First-principles data

gurimite (Ba3V2O8), at the r²SCAN equilibrium geometry by G0W0 from PBE => computed smallest direct band-gap energy E_g,dir 6.07 eV [measured: optical gap = 4.0 eV (rhombohedral, fundamental absorption boundary, optical absorption)]